Within PBEsol+D3(BJ), Zn8S5SeTe2 (No. 156) is found to have a theoretical highest occupied to lowest unoccupied eigenvalue gap of 0.165 eV.

Within GAM, Pt substituting for Ge (site 2 of 2) in GeS2 (Fdd2) (1 in 12) is found to have a theoretical highest occupied to lowest unoccupied eigenvalue gap of 0.611 eV.

Within SOGGA11, Cu substituting for Mo in MgMoN2 (P63/mmc) (1 in 8) (remark: doubtful: the moment doesn't fit the electron count, so bands are partly filled on this k-mesh) is found to have a theoretical highest occupied to lowest unoccupied eigenvalue gap of 0.000 eV.

A neutral Sb vacancy (site 3 of 4) in In3Al3P2Sb4 (P1) (24-atom cell) was studied in rSCAN, where its theoretical highest occupied to lowest unoccupied eigenvalue gap equals 0.000 eV.

Within HSE, V_Ti^0 in AgCrTiS4 (No. 10) (28-atom cell) is found to have a theoretical highest occupied to lowest unoccupied eigenvalue gap of 0.000 eV, a cell spin magnetic moment of 10 μ_B and a largest atomic spin magnetic moment of 3.001 μ_B.

C substituting for N in Al2NP (R3m) (1 in 7) was studied in PBEsol+D3(BJ), where its theoretical highest occupied to lowest unoccupied eigenvalue gap equals 0.000 eV.

LaAgCu2F8 (C2) was studied in HSE, where its theoretical highest occupied to lowest unoccupied eigenvalue gap equals 0.000 eV.

Within r2SCANh, Sb substituting for S in MgZnS2 (P-4m2) (1 in 16) is found to have a theoretical highest occupied to lowest unoccupied eigenvalue gap of 1.350 eV, a cell spin magnetic moment of 1 μ_B and a largest atomic spin magnetic moment of 0.312 μ_B.